DFT results

* (110) surface of tungsten carrying 8.0 F per nm² on the terrace, etch step *WOF + *F → WOF2(g) (the W is an adatom, and takes F from the terrace), surface area of 1.13 nm² per cell: r2SCAN+rVV10 (remark: not checked against measurements; a higher saddle may lie on the way; other bonds change too; the saddle may be that of another motion) forward activation energy 0.85 eV
* β-Si3N4(0001) with 6.0 OH/nm² and 6.0 NH/nm², reaction N-H* + RuO4 → N-RuO3(OH)*, A = 1.50 nm² per cell: HSE06-D3(BJ)//r2SCAN+rVV10 (remark: r2SCAN+rVV10 missed its lab check on barriers; a lower path may exist; the slab has a lower form) activation barrier from the adsorbed state 2.46 eV, transition-state energy referenced to the reactants at infinite separation 1.97 eV
* (2×1) Si(100) with one chlorine atom chemisorbed on each atom of the surface dimers, etch step (*Si)2(*SiCl)SiCl → the surface without it + SiCl2(g) (SiCl2 leaving, with its neighbour's Cl; biaxially strained by -2%), simulation cell of 1.14 nm²: HSE06-D3(BJ)//r2SCAN+rVV10 (remark: r2SCAN+rVV10 missed its lab check on barriers; for the first to leave a perfect terrace) activation energy barrier 4.82 eV, overall barrier height (greatest energy of any state above any preceding one, desorption steps included) 5.45 eV
* Ru(0001), with a full layer of H in fcc hollows, reaction Ru(EtCp)2 → Ru(EtCp)* + EtCp* (Ru(EtCp)2 = bis(ethylcyclopentadienyl)ruthenium), 1.01 nm² cell: RPBE//r2SCAN+rVV10 (remark: r2SCAN+rVV10 missed its lab check on barriers; crowded by its periodic images; the saddle may be that of another motion) activation barrier from the adsorbed state 2.92 eV, transition-state energy referenced to the reactants at infinite separation 3.20 eV